DFT results

Within dielectric-dependent range-separated hybrid r2SCAN, h-BN (monolayer, free-standing), defect: As_B is found to have a ground-state charge for electron chemical potential at midgap of 0.00 e, a highest thermodynamically stable charge state of 1 e and a lower end of the range of stable charges of 0.00 e.
Within r2SCAN+rVV10, N2O adsorbed on Ru(0001) precovered with 1 ML H in fcc hollows (molecularly adsorbed at 0.99 per nm²) is found to have a net Bader charge of the adsorbate of -0.02 e and a change in surface work function due to the adsorbate of -0.06 eV.
Within PBE0-D3(BJ)//ωB97X-D3(BJ), the gas-phase dissociative electron attachment e⁻ + AsH2Ph → AsHPh + H⁻ (remark: not checked against measurements) is found to have a minimum energy thermochemically required for the reaction at 0 K of 2.26 eV.
A Zn atom (bonded to 4 O; 4.00 Å from the defect) (the higher in coupling of 2 such) at an O vacancy (charge 0; the missing O was bonded to 3 Ga; nearest metals Ga at 1.4 Å, Ga at 1.6 Å, Ga at 2.3 Å, Ga at 3.4 Å and Zn at 3.4 Å) in non-crystalline Ga-Zn oxide of metal composition Ga:Zn = 2:1 was studied in r2SCAN meta-GGA (remark: such values missed their lab check; a learned potential made the glass), where its ⁶⁷Zn quadrupolar coupling constant C_Q equals -11.9 MHz and its electric field gradient asymmetry parameter equals 0.46.